Simulation summary

Compound, Space group, System, Theory, Remark, Result
4H-silicon carbide, "P6₃mc, no. 186", "tungsten atom occupying a silicon lattice site, 4H polytype, charge 0, spin 1, on the quasi-cubic site of Si, about C3v symmetry, nucleus: C with 4 Si at 1.88 to 1.89 Å, 4.88 Å from the atom with the most spin, mean of 3 alike", r2SCAN on HSE06 geometries, -, Voronoi spin population of the atom 0.006 electrons
the aqueous cleavage of the Si-N bond of Si(NH2)2F-NHSiH3 (a cluster model of silicon nitride) by HF, -, "2 further explicit waters, etchant at 1 mol/L, associative path", DLPNO-CCSD(T)/CBS//B3LYP-D4 plus ωB97M-V/SMD solvation, this method missed its lab check; the vibrations don't confirm a saddle, Gibbs energy change from the separated reactants to the fifth transition state (Si–N bond rupture) at 25 °C -29.6 kJ/mol
gaseous NO, -, name: nitric oxide, ωB97M-V//ωB97X-D3(BJ), -, nitrogen 2p content of the orbital vacated by vertical electron removal 62 %; oxygen 2p content of the orbital vacated by vertical electron removal 37 %; RMS radius of the orbital vacated by vertical ionization 1.1 Å
a 3-atom Rh cluster on Ru(0001), -, "lowest form found, unreacted with the surface", DFT-PBEsol, the same calculation in r2SCAN+rVV10 missed its lab check; a cluster changed between flat and heaped in this method, "E_b/n relative to isolated adatoms (positive = attractive) 0.33 eV; single-atom removal energy, referenced to an isolated adatom on the surface 0.63 eV; E/atom above the bulk metal 0.63 eV; per-atom atomisation energy of the adsorbed cluster into gas-phase atoms, leaving the clean slab 6.04 eV"
polar orthorhombic (Pca21) HfO₂ with Gd on 12.5% of the cation sites and Nb on 12.5% of the cation sites, -, "0 GPa, Hf₂₄Gd₄Nb₄O₆₄ quasirandom supercell, single configuration", hybrid DFT (HSE06), -, "mean static dielectric constant at fixed strain 25.4; static dielectric tensor component ε_11 at fixed strain, with 1 along the long axis a 20.8; b-axis static k value at fixed strain 27.4; static dielectric tensor component ε_33 at fixed strain, with 3 along the polar axis c 27.9"
O_i in a-In-Ga-Zn-O (In:Ga:Zn = 2:3:1), -, "charge -1, with O bonded to Zn at 1.94 Å, Ga at 2.10 Å, In at 2.19 Å", DFT (r2SCAN), a learned potential made the glass; a lower form of another sort isn't counted, q_Bader of that O -1.05 e
an isolated pair of neutral As and Tl atoms, -, "lowest electronic state found, spin-unrestricted", scalar-relativistic r2SCAN, "spin-contaminated, so the true ground state's may differ", N_α − N_β at R = 0.4 Å 0.00
the reaction SiHF3* → SiF3* + H* on Ni-terminated δ-Ni2Si(100) (axes b < a < c), -, -, harmonic transition-state theory on r2SCAN+rVV10//rev-vdW-DF2, the same calculation in rev-vdW-DF2 missed its lab check on barriers; it probably has a faster way to split, log10 k_fwd (s⁻¹) at 200 °C 12.1; log10 k_fwd (s⁻¹) at 300 °C 12.3; log10 k_fwd (s⁻¹) at 400 °C 12.5; base-10 logarithm of the per-site reverse rate constant in s⁻¹ at 300 °C and unit coverages 11.9; log10 of the reaction probability per gas-surface collision at 300 °C 0.0